DFT results

- an O vacancy near the interface of SiO2 on 4H-SiC(11-20), 2.2 Å into the amorphous SiO2 from interface 2, at a site bonded to 2 Si: TASK (remark: one site in one model; shallow levels aren't counted) stable charge state q for all Fermi levels in the 4H-SiC gap 0.00 e